Simulation summary

formula  symmetry  functional  largest ratio of the squared effective piezoelectric coefficient e31,f to the absolute permittivity [GPa]  hydrostatic piezoelectric coefficient d_h [pC/N]  maximum shear-mode piezoelectric charge coefficient [pC/N]  maximum thickness-shear mode (TSM) coupling k² [%]
zirconyl sulfate  C2/c, #15  a symmetry test for piezoelectricity  0.0  0.0  0.0  0.0